Computed values

[r²SCAN+rVV10] free-standing (001) slab of polar orthorhombic (Pca21) HfO₂ with 6 cation layers, polar c axis, 2 HF adsorbed on each surface per 26 Å² cell, surfaces labeled by the as-cut polarization (remark: not checked against measurements; the film left that phase as it relaxed, and what it became depends on the search; rough, as the bare film leaves this phase): energy change from the bare film (per HF taken up, negative if favorable) = -2.354 eV
[HSE06 on r²SCAN+rVV10 geometries] free-standing (001) slab of polar orthorhombic (Pca21) ZrO₂ with 8 cation layers, P_s along c, 1 × (OH⁻ on the + face, H⁺ on the − face) adsorbed per cell of area 27 Å² (remark: not checked against measurements; rough, as the bare film leaves this phase): energy change from the bare film (per pair of charges put on the faces, taking up H2O, negative if favorable) = -0.510 eV
[r²SCAN+rVV10] a free-standing (001) film of 6 cation layers cut from polar orthorhombic (Pca21) Hf0.5Zr0.5O2, polar axis c, Hf and Zr in alternate planes, 1×2 cell, with 1 × (O²⁻ added on the positive face and O²⁻ taken off on the negative face) per 53 Å² cell (remark: not checked against measurements; it may have no barrier to the lower form; rough, as the bare film leaves this phase; only metastable): energy change from the bare film (per pair of charges put on the faces, negative if favorable) = 1.977 eV